DFT results

Formula & Space group & System & Method & Remark & Largest on-site spin moment [μB] \\
\hline
copper(II) tantalate & Imm2 & - & r²SCAN+rVV10 & - & 0.667 \\
CoOsF6 & R-3 & Zn substituting for Co, 1 in 4 & GGA-PBEsol & - & 2.574 \\
ScAg2CoF7 & Imma & - & HISS & not the ground state & 2.739 \\
Ba2SrLaRuZnO8 & Amm2 & - & r²SCAN & - & 1.998 \\
K2FeO6I & Fm-3m & - & r²SCAN-L & not the ground state & 3.937 \\
h-lithium manganese borate & - & - & TASK & not the ground state & 4.618 \\
α-iron(III) oxide(11-20) surface & - & slab thickness = 9.4 Å & r²SCAN & - & 4.000 \\
K2PuCl6 & C2/m & - & HISS & - & 3.889 \\
PbMn2Br6 & C2/m & - & LDA & - & 4.738 \\
Cs6Tl3Ti3Br17Cl & I4mm & - & MGGAC & - & 0.944 \\
aluminum oxide & Pbcn & aluminum-site vanadium, 6.25% V substitution & HSE & doubtful & 1.614 \\
ZnBi2F12 & - & neutral vacancy on the fluorine sublattice (site 1 of 6) in a sheet, 30 atoms per supercell & r²SCAN & - & 0.187 \\